Simulation summary

GFN1-xTB (tight binding) gives CSi2 [Imm2] a volume per atom of 14 Å³ per atom.